| formula | symmetry | theory | result |
|---|---|---|---|
| thallium scandium vanadium selenide Tl3Sc2VSe6 | No. 12 | r²SCAN+rVV10 | sizes of spin moments (with spin-orbit coupling, V) 1.91 μB; net spin moment (with spin-orbit coupling) 2.04 μB per formula unit |
| C5H5AgO4 | P21 | r²SCAN+rVV10 shifted to the HSE06 gap | refractive index at 589 nm (at 8° from c) 1.64; refractive index at 589 nm (nearly perpendicular to the bc plane) 1.73; refractive index at 589 nm (along b) 1.75 |
| Y-Mg-Ni compound Y3Mg4Ni4 | No. 71 | r2SCAN meta-GGA | states at the Fermi level 0.64 per eV per atom |
| CdZn4Se4S | No. 44 | r2SCAN meta-GGA | elastic constant (C11) 106 GPa; elastic constant (C12) 31.7 GPa; elastic constant (C13) 52.9 GPa; elastic constant (C22) 108 GPa; elastic constant (C23) 53.7 GPa; elastic constant (C33) 87.1 GPa |
| scandium cobalt ruthenium silicide ScCoRuSi | No. 216 | r2SCAN meta-GGA | reflectance (450 nm) 44 %; reflectance (550 nm) 40 %; reflectance (633 nm) 53 %; reflectance (650 nm) 54 % |
| Hf-Zr-Co compound Hf3Zr2Co2 | No. 12 | r2SCAN meta-GGA | elastic constant (C11) 184 GPa; elastic constant (C12) 78.1 GPa; elastic constant (C13) 85.8 GPa; elastic constant (C22) 189 GPa; elastic constant (C23) 80.1 GPa; elastic constant (C33) 185 GPa |
| Ce-Cr-Al compound CeCr4Al8 | No. 139 | r2SCAN meta-GGA | states at the Fermi level per eV per atom of its element (Ce 5d) 0.36; states at the Fermi level per eV per atom of its element (Ce 4f) 1.27; states at the Fermi level per eV per atom of its element (Cr 3d) 0.36; states at the Fermi level per eV per atom of its element (Al 3p) 0.13 |
| TlFe3(CO3)4 | No. 5 | r²SCAN+U | net moment 0.00 μB/atom |